Simulation summary

1. 3C-SiC (F-43m), Ga on C's site, charge +1, 2 unpaired electrons, no free-carrier scattering: HSE06 (partly with r²SCAN force constants) + T-matrix and Boltzmann transport (remark: the same calculation in r2SCAN missed its lab check on dopants that give free carriers; the defect's scattering is probably a little low; leaves out scattering by the defect's spin or reorientation; may not be converged in the phonon mesh; rough, as it's largely extrapolated to long waves; rough, as its electronic state depends on the k-points) k<sub>L</sub> (300 K, defect conc. 1e21 cm⁻³) 60.4 W m-1 K-1